First-principles data

Formula	Space group	Theory	Net magnetic moment [μB per atom]
ordered Ga1.5Al1.5O4	Cm	r²SCAN	0.0